Simulation summary

Crystal  Space group  System  Method  Remark  Result  observed
trigonal TiCrSb2 (titanium chromium antimonide)  P-3m1, No. 164  (11-20) surface, d_slab = 8.1 Å  PBEsol  -  workfunction 4.40 eV  -
tetragonal LaRh2As2 (lanthanum rhodium arsenide)  P4/nmm, No. 129  (100) surface, d_slab = 8.7 Å  WC  -  D(E) averaged from about 0.2 eV below to about 0.2 eV above EF 0.535 states/eV per atom  -
rutile VO2  P42/mnm  -  PBE  -  D(E) averaged from about 0.2 eV below to about 0.2 eV above EF 0.785 states/eV per atom  -
orthorhombic Mg3SSeTe  Imm2, No. 44  As incorporated on the S sublattice, substituted fraction x = 1/5  LDA  -  total spin moment per cell 0.999 μ_B; largest single-site spin moment (m_max) 0.240 μ_B  -
3R-WS2  R3m, No. 160  two-dimensional (2D) nanosheet, thickness of 4 layers  r2SCAN+rVV10  doubtful  electron effective mass 0.30 mₑ  -
trigonal HfSnS4 (hafnium tin sulfide)  P3m1, No. 156  P incorporated on the S sublattice (site 3 of 4), substituted fraction x = 1/16  rev-vdW-DF2  doubtful  energy of substitution 2.77 eV  -
monoclinic Hf3TaTi4Si8 (hafnium tantalum titanium silicide)  Pm, No. 6  Al incorporated on the Si sublattice (site 8 of 8), dopant: Al, 6.25%  PBEsol  -  D(E) averaged from about 0.4 eV below to about 0.4 eV above EF 0.395 states/eV per atom  -
monoclinic BiSbTe3  P2/m, No. 10  -  r²SCAN  -  harmonic average of the effective mass of holes over crystal directions 0.065 mₑ  BiSbTe3 (R-3m): hole mass = 0.14 m_e (single crystal, cyclotron mass, field normal to sample surface, p-type metallic sample, Shubnikov-de Haas oscillations)